Simulation summary

Q: What does r2SCAN+rVV10 give for Cl-covered diamond(100) at 7.9 Cl atoms/nm², starting from the clean (2×1) symmetric-dimer surface (lateral cell area of 1.01 nm²) (remark: from a provisional projection; r2SCAN+rVV10's magnetism here may be an artefact)?
A: The mean Cl-C ICOHP (added Cl bonded to 1 C) is -8.85 eV and the mean Cl-C bond order ICOBI (added Cl bonded to 1 C) is 0.99.